Computed values

formula & symmetry & system & theory & remark & result & observed \\
\hline
ordered ZnS$_{0.5}$Te$_{0.5}$ & P$\bar{4}$m2 & - & PET-OMAD-S (machine-learned potential) & without LO-TO splitting & top optical phonon 265 cm⁻¹ & - \\
HfSiC2 & P-4m2 & - & PET-MAD-S 1.6 (machine-learned potential) & - & elastic constant C44 63.42 GPa; Poisson's ratio (Hill average) 0.338; longitudinal speed of sound in a polycrystal 5.826 km/s; transverse speed of sound in a polycrystal 2.882 km/s; elastic Debye temperature 411.2 K & - \\
cristobalite-like GeSe2 & I-42d & - & GW (G0W0 from PBE) & - & computed smallest direct gap 2.680 eV & GeSe2 (P21/c): band gap = 2.5 eV (crystalline) \\
Si$_2$N$_2$O & Cmc2$_1$ & - & HSE06@PBE & - & computed smallest direct gap 6.504 eV & - \\
Ti$_2$RuC$_2$N & P$\bar{3}$m1 & - & PET-OMat-S (machine-learned potential) & - & lowest optical phonon at the zone centre (negative if imaginary) 112.1 cm⁻¹ & - \\
hexagonal diamond Si & - & (10$\bar{1}$0) plane strained biaxially by +3% & PET-OMat-S (machine-learned potential) & - & energy relative to the unstrained cell 21.33 meV/atom; mean in-plane stress, positive in tension 5.315 GPa & - \\
Nb$_2$ZrHfN$_4$ & P$\bar{6}$m2 & - & PBE & - & volume 11 Å³ per atom & - \\
LiAgGe & P63/mmc & - & PBEsol & - & volume 16 Å³ per atom & - \\